First-principles data

MnAlGe (manganese aluminum germanide) (space group P4/nmm)
functional: DFT-PBE
net magnetic moment μ: 0.00 μ_B/atom
experiment: saturation moment per atom = 0.567 μB (Cu2Sb type)

MgHfO3 (magnesium hafnate) (space group R-3)
functional: DFT-HSE06
volume: 11.5 Å3/atom